formula	symmetry	system	theory	surface energy [J/m2]
YRh3B2	P6/mmm	(10-10) surface	r2SCAN	2.14
Th<sub>2</sub>Sn	P6<sub>3</sub>/mmc	(10-10) slab	PBE	1.18